Simulation summary

Compound, Symmetry, Method, n∞, Optical permittivity ε_opt, n at 589 nm, Optical birefringence (λ → ∞), Δn at 589 nm, Abbe number
KTl₅Cl₆, "C2/m, monoclinic", r²SCAN+rVV10 shifted to the HSE06 gap, 2.00, 4.02, 2.08, 0.003, 0.004, 17